Calculated properties

formula & symmetry & theory & result \\
\hline
BaSr2In2 & P4/mbm & r2SCAN & Bader volume averaged over Ba sites 35.1 Å³; Bader volume averaged over Sr sites 22.9 Å³; Bader volume averaged over In sites 52.8 Å³ \\
CuZn3W4O16 & P2 & r²SCAN shifted to the HSE06 gap & long-wavelength limit of the optical refractive index n∞ 2.14; high-frequency dielectric constant 4.57; optical constant n at 589 nm 2.19; Δn (long-wavelength limit) 0.142; 589 nm birefringence 0.153; Abbe no. 32 \\